Formula; Symmetry; Method; Remark; Formation energy [eV atom⁻¹]; lab value
AgSe3; Im-3m; GGA-PBE; -; 0.0; -
AlIn2NP2; P3m1; MACE-MPA-0 (machine-learned potential); -; -0.2; -
ReW2O9; Cmmm; GGA-PBEsol; -; -2.0; -
B4Si; R-3m; r²SCAN; -; 0.3; formation enthalpy = -86.56 kJ/mol (298 K)
CaSn2ZnS4; P4mm; rev-vdW-DF2; -; -0.8; -
ZnHgS2; P3m1; GGA-PBEsol; -; -0.5; -
BiSbSe2Te; R3m; r²SCAN+rVV10; doubtful: it includes the strain energy of another functional's geometry; -0.3; -
TiS2; P-3m1; PBE+D3(BJ); -; -1.4; formation enthalpy = -407.1 kJ/mol, or -1.406 eV/atom (hexagonal, 298 K)